crystal & symmetry & case & functional & second-highest elastic dipole eigenvalue [eV] & maximum principal value of the elastic dipole Pij [eV] \\
\hline
hexagonal ruthenium & P63/mmc, No. 194 & magnesium at a substitutional site (Mg_Ru), periodic simulation cell of 96 sites & r2SCAN meta-GGA & 3.5 & 8.2 \\